WZrS4 (P-6m2, no. 187), biaxially strained by +1.5% in the (0001) plane by GFN1-xTB (tight binding) (remark: doubtful: it relaxed to a cell whose proportions differ from the given one's by over 8%) -> mean atomic volume 19.5 Å^3/atom
Pd2LiBi (P4/mmm, no. 123), ordered, space group P4/mmm, 67% unlike pairs by GGA-PBE -> theoretical bandgap 0.00 eV
ZrNbF6 (Fm-3m, no. 225), biaxially strained by -3% in the (001) plane by PET-OMat-S (machine-learned potential) -> strain energy per atom 24.35 meV per atom, ⟨σ∥⟩ (tension positive) -7.312 GPa
Mn6RuPtN2 (P4/mmm, no. 123), biaxially strained by -1.5% in the (001) plane by MACE-MPA-0 (machine-learned potential) -> mean atomic volume 11.0 Å^3/atom